Calculated properties

With DFT (LDA), we obtain for CsRbLiInCl6 in F-43m (remark: doubtful) a hole effective mass (harmonic mean over directions) of 1.282 m_e.